First-principles data

In the lab, Hf (α (hcp), P63/mmc) shows a vacancy formation energy of 2.45 eV.
Q: What does DFT-r2SCAN give for a neutral monovacancy in Hf (P6_3/mmc, #194) (remark: not checked against measurements)?
A: The formation enthalpy is 2.55 eV.

Q: What does transition-state theory on r2SCAN+rVV10 give for the reaction MoCp2H2 → C10H11Mo* + H* (by C-H scission; MoCp2H2 = bis(cyclopentadienyl)dihydridomolybdenum) at a full inhibitor layer of bis(dimethylamino)dimethylsilane (bound by SiMe2(NMe2)2 → SiC6H17N2* + ½ H2; 2.0 per nm²) on bare Mo(110) slab (1.54 nm² slab cell, gas phase at 10 Pa) (remark: not checked against measurements; from a constrained structure, not a true saddle; the inhibitors move aside, over an unknown barrier; the top may be a constrained point on the way into the layer; with estimated vibrations)?
A: The log10 of the net turnover frequency in s⁻¹ at 150 °C, neglecting competing reactions is -8.8, the log10 of the net turnover frequency in s⁻¹ at 250 °C, neglecting competing reactions is -7.3 and the log10 of the net turnover frequency in s⁻¹ at 350 °C, neglecting competing reactions is -6.3.

Q: What does PBEsol (partly with r2SCAN force constants) + T-matrix and Boltzmann transport give for substitutional Cu on the Mg site in Mg1 O1 (Fm-3m, #225) (-1 charge state, 1 × 10²⁰ defects per cm³, at 300 K within the relaxation time approximation, excluding scattering by free carriers) (remark: the same calculation in r2SCAN missed its lab check on dopants that give free carriers; the defect's scattering is probably a little low)?
A: The frequency below which phonons carry 50% of the heat is 6.5 THz and the phonon MFP Λ at κ_cum/κ_L = 50% is 28 nm.

Task: estimate the r2SCAN+rVV10 result for a cluster of 2 copper atoms on the (100) face of silicon (2×1 reconstruction), with one NH2 and one H coadsorbed on every dimer and all NH2 lined up on one side of the row (lowest total energy among the structures sampled, no cluster-surface reaction) (remark: this method missed its lab check; an atom lies within the surface; may include a change of the surface itself; includes the cost of raising sunken adatoms to the surface; a much lower form may have been missed; rests on an intact structure that is metastable against reacting with the surface).
Answer: E_b/n relative to isolated adatoms (positive = attractive) 0.40 eV and detachment energy of one atom to an isolated adatom 0.79 eV

Task: estimate the LAK on r2SCAN geometries result for an H atom (neighbours Zn at 1.69 Å (which has 4 O), In at 2.18 Å (5 O); nearest O at 2.27 and 2.44 Å) with the most spin in its sphere at interstitial H (charge 0; as H on metal; nearest metals Zn at 1.7 Å, In at 2.2 Å, Zn at 2.5 Å, Ga at 2.8 Å and In at 3.1 Å) in reduced-density amorphous InGaZnO4 (ρ = 5.24 g cm⁻³) (remark: a learned potential made the glass; the structure isn't a minimum in HSE06; this form is never the stable one in HSE06).
Answer: isotropic part of the ¹H hyperfine tensor 695 MHz, smallest-magnitude principal value of the ¹H hyperfine tensor 691 MHz, middle eigenvalue of the ¹H hyperfine matrix (ordered by magnitude) 695 MHz and ¹H hyperfine coupling tensor principal component (largest in magnitude) 699 MHz

Task: estimate the rev-vdW-DF2 on r2SCAN+rVV10 geometries result for single Cr atom on free-standing monolayer 1H-WS2 with one S of the top layer substituted by O (remark: the same calculation in r2SCAN+rVV10 missed its lab check).
Answer: E_b at the lowest-energy site, relative to the free atom (positive = bound) 1.13 eV and relative energy of the deepest site (zero: adatom on pristine sheet) -0.06 eV

Q: What does DD-r2SCAN give for an interstitial Pt atom in alpha-Al2O3 (ground-state structure at each charge state q) (remark: the supercell may bias an open shell's anisotropy; not checked against measurements)?
A: The rate of change of the formation energy with equibiaxial tensile strain in (001), charge +1, Fermi level at the top of the valence band is -413 meV/%, the strain sensitivity of the defect formation energy under [100] uniaxial tensile stress, signed minimum over orientations (q = +1, Fermi level at VBM) is -158 meV/% and the maximum strain derivative of the defect formation energy over orientations, uniaxial tension along [100], charge state +1, Fermi level at the VBM is -132 meV/%.

Task: estimate the transition-state theory on HSE06-D3(BJ)//r2SCAN+rVV10 with a CCSD(T) cluster correction result for the etch step (*O)2SiF2 + HBr(g) → (*O)SiBrF2 + *OH (HBr breaking the Si-O back bond) on α-quartz SiO2(0001) with 9.7 geminal silanols per nm² (1.44 nm² cell) (remark: r2SCAN+rVV10 missed its lab check on barriers).
Answer: log₁₀ of the barrier-crossing rate (s⁻¹ per free site) from the gas phase at 25 °C and 1 Torr -24.9, log₁₀ of the barrier-crossing rate (s⁻¹ per free site) from the gas phase at 250 °C and 1 Torr -13.5, log₁₀ of the barrier-crossing rate (s⁻¹ per free site) from the gas phase at 600 °C and 1 Torr -7.4, log10 of the rate constant in s⁻¹ for reaction from the adsorbed state at 25 °C -22.7, log10 of the rate constant in s⁻¹ for reaction from the adsorbed state at 250 °C -8.0 and log10 of the rate constant in s⁻¹ for reaction from the adsorbed state at 600 °C -0.2

Task: estimate the rev-vdW-DF2 result for adsorbed CHCN on Hf/N-terminated HfN(100) (remark: the program warned about an electronic state).
Answer: net Bader charge of the adsorbate -1.20 e, work function change upon adsorption at one adsorbate per 1.03 nm² 0.60 eV and largest harmonic frequency of the adsorbed species 3116 cm⁻¹

Task: estimate the ωB97X-D3(BJ) result for gaseous CoCl(CO)2⁺ (quartet, cation of: dicarbonylchlorocobalt).
Answer: zero-point energy E_ZP 0.439 eV, lowest harmonic wavenumber ν̃_min 49 cm⁻¹ and highest vibrational frequency in the harmonic approximation 2357 cm⁻¹

Task: estimate the scalar-relativistic LDA result for a two-atom system of uncharged Sn and Sb in free space (most stable electronic state found, E = 0 for the dissociated atoms) (remark: not checked against measurements).
Answer: pair potential V(r) at r = 1.4 Å 48.44 eV, pair potential V(r) at r = 1.5 Å 31.05 eV, pair potential V(r) at r = 1.6 Å 19.45 eV, pair potential V(r) at r = 1.8 Å 6.266 eV, pair potential V(r) at r = 2 Å 0.211 eV and pair potential V(r) at r = 2.2 Å -2.363 eV

Task: estimate the r2SCAN on HSE06 geometries result for As on N's site in β-Si3N4 (P63/m) (charge -1, spin 1/2, on the N site with 3 Si at a mean 1.74 Å, about C1 symmetry, nucleus: Si with 4 N at 1.70 to 1.73 Å, 4.75 Å from the atom with the most spin) (remark: this charge is never the stable one; the isotropic part lacks core polarization).
Answer: ²⁹Si isotropic hyperfine coupling constant -75.6 MHz and silicon-29 dipolar hyperfine coupling constant (A∥ − A_iso)/2 -3.50 MHz

Task: estimate the HSE06-D3(BJ)//r2SCAN+rVV10 result for the etch step (*Ge)2SiCl2 + HCl(g) → (*Ge)SiCl3 + *GeH (HCl breaking the Si-Ge back bond; once the site has reacted with 1 Cl2) on Cl/Si0.5Ge0.5(100)-(2×1) at a coverage of one Cl on each dimer atom (central Si with r(Si–Cl) = 2.03, 2.09 Å and r(Si–Ge) = 2.37, 2.43 Å before reaction, scissile bond 2.37 Å, A_cell = 1.22 nm²) (remark: not checked against measurements; includes the strain of a crowded layer; one random arrangement of the alloy; other bonds change too).
Answer: product energy minus the sum of the isolated reactant energies 0.13 eV

Task: estimate the LAK result for C_i in the Mo(110)/a-Al2O3/Mo(110) stack with 6.2 excess O per nm² (in the terminating plane of the electrode at interface 1, density 8.9×10¹³ cm⁻²) (remark: one site in one model; only its sign was checked against measurements).
Answer: change in n-type Schottky barrier height, ΔSBH_n (positive with rising EWF) 0.17 eV

Q: What does r2SCAN on r2SCAN+rVV10 geometries give for a Cl atom (bonded to Ti, and to Hf of the surface) of intact adsorbed TiCl4 on amorphous HfO2 surface with OH at an areal density of 6.7 nm⁻² (surface coverage 0.84 nm⁻²) (remark: one small patch, and a learned potential made the glass; a bond of the surface opens)?
A: The ground-state q_Bader(Cl) is -0.68 e, the QTAIM charge of Cl in the presence of the core hole, including the hole's charge is 0.02 e and the adsorbate Bader electron gain in the core-hole state (overstates charge transfer) is 0.20.

Q: What does r2SCAN on r2SCAN+rVV10 geometries give for a Ga atom (in C2H6Ga; bonded to 2 C, and to 3 Ru of the surface) of the adsorbed product of the step GaMe3 → GaMe2* + Me* on bare Ru(0001) (coverage 0.99 per nm²) (remark: the product may have lower forms)?
A: The ground-state q_Bader(Ga) is 0.82 e, the QTAIM charge of Ga in the presence of the core hole, including the hole's charge is 0.79 e and the adsorbate Bader electron gain in the core-hole state (overstates charge transfer) is 0.95.